DFT results

Ti₂ScTe₄ (C2/m, #12) / r2SCAN+rVV10 / average Sc Bader charge 1.63 e / average Ti Bader charge 1.36 e / average Te Bader charge -1.09 e
BiPdIrO6 (P42nm) / r²SCAN / average Bi Bader charge 2.36 e / average Pd Bader charge 1.41 e / average Ir Bader charge 1.97 e / average O Bader charge -0.96 e
Ba₃O₂Br (P2₁/m, #11) / r2SCAN+rVV10 / average Ba Bader charge 1.26 e / average O Bader charge -1.46 e / average Br Bader charge -0.86 e
Al₂Pt₂Pd (P4/mbm, #127) / r²SCAN / average Pd Bader charge -0.31 e / average Pt Bader charge -1.98 e / average Al Bader charge 2.13 e
Au₂Pd₅La (I4/mmm, #139) / r²SCAN / average La Bader charge 1.48 e / average Pd Bader charge -0.24 e / average Au Bader charge -0.13 e
CaTiF6 (R-3) / r²SCAN / average Ca Bader charge 1.73 e / average Ti Bader charge 2.57 e / average F Bader charge -0.72 e
RbKTl2Br4 (P2/m) / r2SCAN+rVV10 / average Rb Bader charge 0.83 e / average K Bader charge 0.84 e / average Tl Bader charge 0.67 e / average Br Bader charge -0.75 e
Ta₄BC₂ (Cmcm, #63) / r²SCAN / average Ta Bader charge 1.42 e / average B Bader charge -1.65 e / average C Bader charge -2.02 e
MoTi₂Si₆ (C222, #21) / r²SCAN / average Ti Bader charge 1.26 e / average Mo Bader charge 0.23 e / average Si Bader charge -0.46 e
MgY₃La₄ (P4/mmm, #123) / r²SCAN / average La Bader charge 0.18 e / average Y Bader charge -0.03 e / average Mg Bader charge -0.59 e
Zn₃Au₂ (Fdd2, #43) / r²SCAN / average Au Bader charge -0.66 e / average Zn Bader charge 0.44 e
PtMgLa (Pnma, #62) / r²SCAN / average La Bader charge 1.38 e / average Mg Bader charge 1.41 e / average Pt Bader charge -2.79 e
Co5PdPt2 (I4/mmm) / r²SCAN / average Co Bader charge 0.38 e / average Pd Bader charge -0.29 e / average Pt Bader charge -0.82 e
CuCs₃TeS₉ (Cmce, #64) / r2SCAN+rVV10 / average Cs Bader charge 0.82 e / average Cu Bader charge 0.50 e / average Te Bader charge 1.09 e / average S Bader charge -0.45 e
ordered Au₂In₀.₅Al₀.₅ (C2/m, #12) / r²SCAN / average Au Bader charge -0.68 e / average In Bader charge 0.89 e / average Al Bader charge 1.82 e
LaCeN2I (P21/m) / r2SCAN+rVV10 / average La Bader charge 1.86 e / average Ce Bader charge 1.97 e / average N Bader charge -1.54 e / average I Bader charge -0.75 e
FrNaHgF6 (P312) / r²SCAN / average Fr Bader charge 0.98 e / average Na Bader charge 0.91 e / average Hg Bader charge 1.80 e / average F Bader charge -0.61 e
CuRb₂ICl₃ (Aea2, #41) / r2SCAN+U+rVV10 / average Rb Bader charge 0.85 e / average Cu Bader charge 0.92 e / average I Bader charge -0.57 e / average Cl Bader charge -0.69 e
ZrTi2Ga (P2/m) / r²SCAN / average Zr Bader charge 0.86 e / average Ti Bader charge 0.28 e / average Ga Bader charge -1.43 e
GaPtNb₆ (I4/mmm, #139) / r²SCAN / average Nb Bader charge 0.40 e / average Pt Bader charge -1.74 e / average Ga Bader charge -0.65 e
IrYSbO (P4/nmm, #129) / r²SCAN / average Y Bader charge 2.12 e / average Ir Bader charge -0.74 e / average Sb Bader charge 0.08 e / average O Bader charge -1.45 e
Al₂Ga₂Ag₃ (C2/m, #12) / r²SCAN / average Ag Bader charge -0.75 e / average Ga Bader charge 0.01 e / average Al Bader charge 1.11 e
ScCs₉O₄ (I4/mcm, #140) / r2SCAN+rVV10 / average Cs Bader charge 0.43 e / average Sc Bader charge 1.90 e / average O Bader charge -1.44 e
Bi2O(SeO4)2 (P-1) / r²SCAN / average Bi Bader charge 2.11 e / average Se Bader charge 2.98 e / average O Bader charge -1.13 e